- Cs2SiAsP (Ima2): r2SCAN+D4 (remark: doubtful: it includes the strain energy of another functional's geometry) ΔH_mix relative to Cs2SiP2 (Ibam) and Cs2SiAs2 (Ibam) 2.458 meV atom⁻¹
- Cs4Si2As3P (Cm, #8): r2SCANh ΔH_mix relative to Cs2SiP2 (Ibam) and Cs2SiAs2 (Ibam) 0.956 meV atom⁻¹